Q: What does r²SCAN give for CrB (space group Cmcm)?
A: The largest atom-resolved magnetic moment is 0.60 μ_B, the magnetization is 0.00 T, the absolute value of the spin polarization at EF is 0.00 % and the ferromagnetic stabilization energy relative to the lowest competing magnetic order is -8 meV per magnetic atom.

Q: What does r²SCAN give for V4Ru5Zn intermetallic (space group P4/mmm, no. 123) (remark: the magnetic order is undecided)?
A: The largest atom-resolved magnetic moment is 0.58 μ_B, the magnetization is 0.13 T, the absolute value of the spin polarization at EF is 58 % and the ferromagnetic stabilization energy relative to the lowest competing magnetic order is 0.0 meV per magnetic atom.